Simulation summary

According to DFT-PBEsol, Ag2 Bi1 I6 In1 (space group R3) (using the K2InBiI6 cell parameters) has a mean nearest-neighbour (NN) spacing of 2.897 Å and a mean distance d_avg of the 6 nearest atoms from the Ag site of 3.618 Å.